crystal; space group; case; functional; remark; result
β-Ga₂O₃; C2/m; interstitial Ag; DD-RSH-CAM; "a lower state may be missing; less sure for a partly filled d or f shell; an unsure finite-size correction; a charge may not be stable; the carriers may be the host's own; the host's gap may be too wide; this method missed its lab check"; "(5+/4+) charge transition level above the VBM 0.57 eV; (5+/4+) charge transition level below the CBM 5.17 eV"
m-HfO₂; -; interstitial C, net spin 1 μB at charge +3 and 0 μB at charge +2, in a metastable form at charge +3; HSE06 hybrid DFT; one charge is never the lowest (negative U); "(3+/2+) charge transition level above the VBM 0.83 eV; (3+/2+) charge transition level below the CBM 4.89 eV"
GaN; -; interstitial H paired with a vacant Ga site, net spin 1 μB at charge +1 and 2 μB at charge 0; HISS; "the spin is unsure; may be a broken-symmetry spin state; this method missed its lab check"; "(+/0) charge transition level above the VBM 1.18 eV; donor ionization energy (+/0) 2.88 eV"
Cr substituting for Mo adjacent to V_Te in free-standing monolayer 2H-MoTe₂; -; -; rev-vdW-DF2; such values missed their lab check; "(-/2-) charge transition level above the VBM 1.44 eV; (-/2-) charge transition level below the CBM -0.33 eV; ε(-1/-2) − E_vac -3.64 eV"
Al interstitial in hydrogenated amorphous silicon nitride (a-SiN:H, 20 at.% H); -; mean over cells' lowest sites; r2SCAN+rVV10 on r2SCAN geometries; "not checked against measurements; the glass is a bond-switching model; an electronic state is unsure; charge or spin leaves the guest in some cells; the guest binds to a flaw of the glass in some cells"; (+/0) charge transition level above the VBM 3.03 eV
MgO; Fm-3m; Se on O's site; HSE06 hybrid DFT; "the carriers may be the host's own; a charge may not be stable; the host's gap may be too narrow"; "(4+/+) charge transition level above the VBM 0.54 eV; (4+/+) charge transition level below the CBM 5.99 eV"
Pb2ZrTiO6; R3m; interstitial Mo; DD-RSH-CAM; "a lower state may be missing; less sure for a partly filled d or f shell; this method missed its lab check"; "(4+/3+) charge transition level above the VBM 2.14 eV; (4+/3+) charge transition level below the CBM 2.25 eV; (3+/2+) charge transition level above the VBM 2.87 eV; (3+/2+) charge transition level below the CBM 1.51 eV; (2+/+) charge transition level above the VBM 3.20 eV; (2+/+) charge transition level below the CBM 1.19 eV"
Ru on Pt's site in free-standing monolayer 1T-PtSe2; -; -; rev-vdW-DF2; such values missed their lab check; "(+/0) charge transition level above the VBM -0.11 eV; donor ionization energy (+/0) 1.41 eV; ε(+1/0) − E_vac -5.97 eV; acceptor ionization energy (0/-) 0.90 eV; (0/-) charge transition level below the CBM 0.40 eV; ε(0/-1) − E_vac -4.96 eV"